First-principles data

r2SCAN+D3(BJ) run on ZnGaSnBi3 (Imm2, No. 44) finished: N(E) within ~0.2 eV of EF = 0.099 states/eV per atom
SevenNet-0 (machine-learned potential) run on Sr2CdH6 (P-3m1, No. 164) finished: bulk modulus B0 = 42 GPa
r2SCAN meta-GGA run on elpasolite Cs2KGaF6 finished: cell volume per atom = 18 Å3/atom
r2SCAN-L run on Li3NbO4 (I-42m, No. 121) (remark: doubtful) finished: hole effective mass mh* harmonically averaged over directions = 2.350 m_e
HSE06 hybrid DFT run on Ge4RuP4 (P1, No. 1), -1.5% axial strain in the [100] direction finished: lattice parameter a = 4.988 Å, unit-cell parameter b = 5.768 Å, c-axis length = 6.336 Å, mass density = 5.333 g/cm³, mean NN distance = 2.330 Å, minimum first-shell coordination distance d_min of P = 2.290 Å
HSE06 hybrid DFT run on Bi-IV, +3% axial strain in the [001] direction finished: calculated VBM–CBM gap = 0.0 eV; vs experiment: Bi (phase not stated): band gap = 0.8 eV (monolayer, planar honeycomb bonded to SiC(0001), topologically nontrivial gap)
r2SCAN meta-GGA run on W2CoAl3 (R-3m), -1.5% biaxial strain in the (0001) plane finished: cell volume per atom = 13 Å3/atom
DFT-LDA run on WFeNi6 (P4/mmm) finished: net magnetic moment μ = 0.6 μ_B/atom
SCAN+rVV10 run on Hf3In2 (R-3m) finished: reflectance at 589 nm = 51.78 %, RI at 589 nm = 3.506, extinction coefficient at 589 nm = 2.963, RI at 193 nm = 1.394, extinction coefficient at 193 nm = 2.377
SevenNet-l3i5 (machine-learned potential) run on Sc5Co4Si (P4/mmm) finished: cell volume per atom = 16 Å3/atom
MACE-MPA-0 (machine-learned potential) run on Ge7S5Se2 (C2/m, No. 12) finished: cell volume per atom = 21 Å3/atom
GGA-PBEsol run on NaLiPb2S3 (Cm) finished: E_form = -0.8 eV/atom